r2SCAN+rVV10 run on clean (110) surface of InP, etch step *InF + F2(g) → *InF-F + F (on 1 P), where F is shared with In (F2 splitting its F-F bond; once the site has reacted with 1 F2), surface area of 1.47 nm² per cell (remark: not checked against measurements; a barrierless path may exist; a higher saddle may lie on the way; a lower path may exist; the saddle covers only a later part of the step) finished: activation barrier (from the start of the path) = 0.11 eV, transition-state energy (relative to the separated reactants) = -5.90 eV
rev-vdW-DF2 run on bare Ag(111), ordered monolayer of the sulfonic acid C12H26O3S (R-SO3H → RSO3* + ½ H2, R = dodecyl), 3.47 molecules per nm², 1 per cell (remark: this kind of calculation missed its lab check; such tilts were far too large) finished: tilt of the tails from the surface normal = 51 degrees
PBEsol on r2SCAN geometries run on Ta2N (space group P-31m), Zn migration by the interstitial mechanism (remark: not checked against measurements) finished: migration barrier (within the (001) plane) = 1.42 eV, migration barrier (in all three dimensions) = 3.06 eV, solution energy at the highest saddle (against bulk Zn) = 6.91 eV, energy of the true interstitial above the lowest form, where it takes a host atom's site = 0.00 eV, migration barrier as a true interstitial, never resting on a host atom's site = 1.42 eV
HSE06 on r2SCAN geometries run on amorphous Ga-Zn oxide (Ga:Zn = 1:2), O atom (bonded to 1 Ga and 3 Zn at 1.90 to 2.19 Å), defect-free, quenched sample 3 (remark: such values missed their lab check; a learned potential made the glass) finished: quadrupole coupling C_Q of ¹⁷O = 3.15 MHz
RPBE//r2SCAN+rVV10 run on Ge(100)-(2×1), with one Cl on each dimer atom, etch step Br(g) → Br (on the site's own Ge), with none of the surface's bonds parted (the first reaction of Br• near the Ge-Ge dimer bond of (*Ge)2(*GeCl)GeCl), 1.28 nm² cell (remark: r2SCAN+rVV10 missed its lab check on barriers; a barrierless path may exist; another bond may react more easily; its electronic state is in doubt; semilocal DFT tends to lower or remove radicals' barriers; the etchant has already bound at the start; the saddle covers only part of the step; the saddle may be that of another motion) finished: reverse barrier = 0.06 eV
RPBE ΔSCF on r2SCAN+rVV10 geometries run on clean (100) surface of TiN, N atom (bonded to 2 C and Hf, and to Ti of the surface; N-C 1.47 Å, N-Hf 2.16 Å, N-surface Ti 2.29 Å) of intact adsorbed HfCp(NMe2)3, θ = 0.86 nm⁻² (remark: not checked against measurements; the hole is probably overscreened in this small cell) finished: core-level N 1s binding-energy shift (relative to N bonded to 2 C and Hf in gaseous HfCp(NMe2)3, a mean over 3 such atoms, after adding the adsorbate-free surface's work function) = -0.72 eV
r2SCAN+rVV10 run on (101) surface of α-cristobalite SiO2 with 4.9 Q³ silanols/nm², band of the antisymmetric W-F stretch of F bonded to W (the lower in wavenumber of 2 such; one mode per cell) at the reacting site after the step O-SiMe3* + WF6 → O-WF5* + SiMe3F (earlier: SiMe3(NMe2) binds at O-H and loses NMe2 as HNMe2), in-plane cell area of 1.6 nm² (remark: such values missed their lab check in r2SCAN+rVV10; the product may have lower forms) finished: harmonic wavenumber = 626 cm-1, harmonic wavenumber with D in place of H = 626 cm-1
PBEsol on HSE06 geometries run on alpha-aluminum(III) oxide (space group R-3c), Mg-Zn pair (Mg_Al–Zn_Al), charge 0, spin 1, about C1 symmetry, nucleus: Zn with 6 O at 1.92 to 2.24 Å, part of the defect, 2.24 Å from the atom with the most spin (remark: the sign means little, as η is near 1) finished: quadrupole coupling eQVzz/h of ⁶⁷Zn = -9.56 MHz
LAK on r2SCAN geometries run on heavily sulfur-doped BAs (F-43m, 2.3×10²¹ dopant atoms/cm³ on 6.25% of the arsenic sites), periodic dopants in the neutral charge state, lattice vectors of the r2SCAN-relaxed undoped host, spin-orbit effects omitted (remark: not checked against measurements) finished: shift of the valence band edge on doping (aligned at the host's cores) = -0.166 eV, spectral weight kept by the valence band edge = 97 %, share of the valence band edge on S = 2.2 %, shift of the conduction band edge on doping (aligned at the host's cores) = -0.173 eV, spectral weight kept by the conduction band edge = 96 %, share of the conduction band edge on S = 8.0 %
HSE06 + one-dimensional multiphonon theory run on CuAu-I ordered In0.5Ga0.5As (space group P-4m2), Ti substituting for Ga (Ti_Ga), μ_tot(q = +1) = 0 μB, μ_tot(q = 0) = 1 μB (remark: other routes probably dominate; such values missed their lab check badly, and real capture can be far faster) finished: direct multiphonon capture cross-section at 300 K (electron capture at charge +1) = 1e-17 cm², direct multiphonon capture cross-section at 150 K (electron capture at charge +1) = 2.7e-18 cm², direct multiphonon capture cross-section at 450 K (electron capture at charge +1) = 2.1e-17 cm², direct multiphonon capture coefficient at 300 K (electron capture at charge +1) = 6.1e-10 cm³/s, activation energy of the capture cross-section near 300 K (electron capture at charge +1) = 0.05 eV, direct multiphonon capture cross-section at 300 K (hole capture at charge 0) = 6.3e-19 cm²
harmonic transition-state theory on r2SCAN+rVV10//rev-vdW-DF2 run on SiHCl3* scission to SiCl3* + H* on Si-terminated RhSi (011) (MnP structure type, axis convention b < a < c) precovered by 10.1 F nm⁻², in-plane cell area 1.58 nm² (remark: the same calculation in rev-vdW-DF2 missed its lab check on clean surfaces' barriers; the layer has a lower arrangement that the search missed; the surface itself rearranges; counts from the reactant's rearranged layer; the top may be too high, as its layer is in a higher form than the reactant's; may include a further rebuilding of the surface; any barrier to entering the layer is left out; may be too fast, as any rise to the separated fragments isn't counted) finished: log10 of the reaction probability per collision from the gas (300 °C, if the layer doesn't block it) = -5.0
HSE06 (partly with r2SCAN force constants) + T-matrix run on zinc-blende Ge0.5Si0.5, Pb substituting for Ge (Pb_Ge), ordered cell, neutral defect (remark: not checked against measurements; the real, disordered material conducts heat much less well) finished: lowest resonant phonon-scattering frequency (sharp or broad, from the scattering phase shifts) = 1.9 THz
DFT-r2SCAN run on W(110)/a-HfO2/W(110) stack with 6.2 extra O atoms per nm², O atom (bonded to 1 Al at 1.82 Å, 1 Hf at 2.05 Å and 1 W at 2.12 Å; bonded to the added Al; 1.3 Å outside the electrode's outer plane) at Al on W's site (in the electrode's outer plane) in a stack (remark: one small model of the interface; the stack has a lower, rebuilt form) finished: Bader charge of O (ground state) = -1.46 e
PBEsol ΔSCF on r2SCAN+rVV10 geometries run on clean NiSi(010) (Pnma setting, b the shortest axis), I atom (bonded to Ti, and to 2 Ni of the surface) of intact adsorbed TiI4, θ = 0.89 nm⁻² (remark: its lab check passed, but had no case like this; the thin slab distorts; the surface is metastable, as it has a lower form; partly dissociated, with a bond stretched by over 18%; at best metastable, as a reacted form is lower) finished: core-level I 3d5/2 binding energy (from the Fermi level, calibrated to one measured line) = 619.59 eV
HSE06-D3(BJ)//r2SCAN+rVV10 run on clean (110) face of GaAs, reaction PH3(g) → PH2* + H* (dissociative adsorption; PH2 goes to the Al atom and H to the As atom) at two bonded surface atoms (bare Al and bare As), A = 1.35 nm² per surface cell (remark: r2SCAN+rVV10 missed its lab check on barriers) finished: activation barrier (from the adsorbed state) = 1.43 eV, transition-state energy (relative to the separated reactants) = 0.27 eV, reverse barrier = 1.17 eV
DFT-r2SCAN run on regular Si–O bond in the interfacial region of HfO2 on Si(001), 0.4 Å into the Si from interface 1, the upper (001) face of Si against HfO2, total charge 0, reaction: Si-O + H2 → Si-H + H-O (remark: one path at one site in one model; not checked against measurements) finished: forward barrier = 2.14 eV, reverse barrier = 0.11 eV, reaction energy (final less initial state) = 2.03 eV